| crystal | system | theory | remark | result |
|---|---|---|---|---|
| gaseous ZrCpBr | name: bromo(cyclopentadienyl)zirconium | CCSD(T)//ωB97X-D3(BJ) | not checked against measurements; a ground state's spin is unsure | adiabatic EA 0.86 eV; vertical electron detachment energy of the anion 0.88 eV |
| gaseous CoEt(CO)2 | name: dicarbonyl(ethyl)cobalt | ωB97M-V//ωB97X-D3(BJ) | not checked against measurements; spin-contaminated | AEA (anion rearranges) 0.92 eV |
| gaseous CH2NHMe | name: methylaminomethyl radical | r²SCAN-D4//ωB97X-D3(BJ) | this method's mean absolute error is over its lab check's limit; more diffuse functions might bind the anion more; the ion is at best metastable | adiabatic EA -0.63 eV |
| gaseous Mo(OH)4 | name: tetrahydroxomolybdenum | PBE0-D3(BJ)//ωB97X-D3(BJ) | not checked against measurements; a ground state's spin is unsure | adiabatic EA 0.71 eV; vertical electron detachment energy of the anion 2.12 eV |
| gaseous Rh(PH3) | name: (phosphine)rhodium | ωB97M-V//ωB97X-D3(BJ) | not checked against measurements; a ground state's spin is unsure; more diffuse functions might bind the anion more | adiabatic EA 0.14 eV; vertical electron detachment energy of the anion 0.12 eV |
| gaseous CH3OCH2CH(O)CH3 | - | ωB97M-V//ωB97X-D3(BJ) | not checked against measurements | adiabatic EA 1.92 eV |
| gaseous Cr(CO)2 | name: dicarbonylchromium | PBE0-D3(BJ)//ωB97X-D3(BJ) | not checked against measurements; a ground state's spin is unsure | adiabatic EA 0.77 eV; vertical electron detachment energy of the anion 0.91 eV |
| gaseous ZrBr2 | name: zirconium dibromide | ωB97M-V//ωB97X-D3(BJ) | not checked against measurements; a ground state's spin is unsure | adiabatic EA 1.64 eV; vertical electron detachment energy of the anion 1.67 eV |
| gaseous c-C4H2F6 | name: 1,1,2,2,3,3-hexafluorocyclobutane | PBE0-D3(BJ)//ωB97X-D3(BJ) | not checked against measurements; the ion is at best metastable | adiabatic electron affinity (anion optimises to a greatly stretched structure) -0.24 eV; VDE (pronounced bond lengthening in the anion) 2.75 eV |
| gaseous Si(NEt2) | name: (diethylamido)silicon | B2GP-PLYP-D3(BJ)//ωB97X-D3(BJ) | not checked against measurements; a ground state's spin is unsure; more diffuse functions might bind the anion more | adiabatic EA 0.08 eV; vertical electron detachment energy of the anion 0.14 eV |
| gaseous NiCl(SMe2) | name: chloro(dimethyl sulfide)nickel | ωB97M-V//ωB97X-D3(BJ) | not checked against measurements | adiabatic EA 0.43 eV |
| gaseous CF3C≡CH | name: 3,3,3-trifluoropropyne | B2GP-PLYP-D3(BJ)//ωB97X-D3(BJ) | the ion is at best metastable | adiabatic EA -0.17 eV |
| gaseous SeH(tBu) | name: (tert-butyl)hydridoselenium | B2GP-PLYP-D3(BJ)//ωB97X-D3(BJ) | not checked against measurements; the ion is at best metastable | adiabatic electron affinity (anion is a weakly bound complex of fragments) -0.19 eV; VDE of the anionic complex of weakly interacting fragments 2.27 eV |
| gaseous Ta(OH)3 | name: trihydroxotantalum | B2GP-PLYP-D3(BJ)//ωB97X-D3(BJ) | not checked against measurements; spin-contaminated; the ion is at best metastable | adiabatic EA -0.10 eV; vertical electron detachment energy of the anion 0.64 eV |
| gaseous CH2CHCFCF | - | ωB97M-V//ωB97X-D3(BJ) | not checked against measurements | adiabatic EA 2.39 eV |
| gaseous Rh(allyl) | name: (allyl)rhodium | CCSD(T)//ωB97X-D3(BJ) | not checked against measurements; more diffuse functions might bind the anion more | adiabatic EA 0.32 eV; vertical electron detachment energy of the anion 0.29 eV |
| gaseous Ni(CO)3(PF3) | name: tricarbonyl(trifluorophosphine)nickel | B2GP-PLYP-D3(BJ)//ωB97X-D3(BJ) | not checked against measurements | adiabatic EA 0.03 eV; vertical electron detachment energy of the anion 2.63 eV |
| gaseous MoO(Me-amd)2 | name: bis(N,N'-dimethylacetamidinato)oxomolybdenum | PBE0-D3(BJ)//ωB97X-D3(BJ) | not checked against measurements; the ion is at best metastable; a dipole-bound anion wouldn't show in this basis | adiabatic EA -0.50 eV |
| gaseous AlH2(NHMe) | name: dihydrido(methylamido)aluminium | PBE0-D3(BJ)//ωB97X-D3(BJ) | not checked against measurements; the ion is at best metastable | adiabatic EA -0.02 eV; vertical electron detachment energy of the anion 0.59 eV |
| gaseous SiHFClBr | name: bromochlorofluorosilane | r²SCAN-D4//ωB97X-D3(BJ) | not checked against measurements | adiabatic EA 0.68 eV; vertical electron detachment energy of the anion 2.70 eV |
| gaseous BMe(OAc) | name: (acetato)(methyl)boron | ωB97M-V//ωB97X-D3(BJ) | not checked against measurements | adiabatic EA 0.71 eV |
| gaseous AlCl(StBu) | name: (tert-butanethiolato)chloroaluminium | ωB97M-V//ωB97X-D3(BJ) | not checked against measurements | adiabatic EA 2.15 eV |
| gaseous TiCl3(OH2) | name: aquatrichlorotitanium | ωB97M-V//ωB97X-D3(BJ) | not checked against measurements | adiabatic EA 1.84 eV |
| gaseous IrOI | name: iodooxoiridium | B2GP-PLYP-D3(BJ)//ωB97X-D3(BJ) | not checked against measurements; a ground state's spin is unsure; spin-contaminated | adiabatic EA 2.62 eV |